transition-state theory on rev-vdW-DF2//r2SCAN+rVV10 (no better than guessing on published processes) gives the initial uptake of bis(ethylcyclopentadienyl)ruthenium after the inhibitor acetic acid (100 Pa; a layer with a one-molecule gap in each cell wherever it stays, which leaves SiOCH with none) on bare Ru(0001) versus methylated amorphous SiO2 (a model of SiOCH), with 2.8 Si-CH3 and 1.4 OH per nm² (precursor at 10 Pa) (remark: this method missed its lab check on sticking probabilities; first steps on ideal surfaces, not a film's selectivity; one patch of a glass that a learned potential made; the limits are for a further step that takes 1 s or no time; the slab may have a lower form; this approach missed its lab check on selectivity; uptake on Ru(0001) is rough; uptake on SiOCH may be too high) a lower bound on the uptake rate on Ru(0001) relative to that on SiOCH at 150 °C, as log10 of 7.2 and an upper limit of the common logarithm of the uptake rate on Ru(0001) divided by that on SiOCH, 150 °C of 10.2.